carbon segregated at the W(001)∥TiN(001) coincidence interface (most stable site, one solute atom per 0.80 nm², matched at 8:9 surface cells, rotated by 45°, TiN strained by -0.2% and -0.2%) was studied in r2SCAN (remark: an idealized interface, with no sites tried inside the TiN), where its r_min(C–W) measured from the solute equals 1.94 angstrom, its r_min(C–Ti) measured from the solute equals 2.18 angstrom, its net Bader charge of the C solute equals -1.57 e and its C solute Voronoi volume equals 11.1 Å^3.
Within CCSD(T)//ωB97X-D3(BJ), the gas-phase dissociative electron attachment e⁻ + SiCl(NMe2)2 → SiCl(NMe2)⁻ + NMe2 (remark: not checked against measurements) is found to have a thermochemical threshold at 0 K of 1.75 eV.
Within HSE06 (relaxed in HSE06), interstitial H in amorphous In-Ga-Mg-O with an In:Ga:Mg atomic ratio of 1:1:1 (154-atom sample no. 2, Fermi level at the conduction band minimum, against ½H2) (remark: a learned potential made the glass; not checked against measurements; includes a lasting rearrangement of the glass) is found to have a minimum formation energy across sites in the -1 charge state (O–H configuration with two electrons trapped nearby) of -0.22 eV.
Within binary-encounter-Bethe (BEB) theory on Hartree-Fock orbitals with an ωB97M-V threshold, gaseous In(OH)(Me-amd)2 (name: bis(N,N'-dimethylacetamidinato)(hydroxo)indium) (remark: not checked against measurements) is found to have an electron energy at the ionization cross section maximum of 80 eV.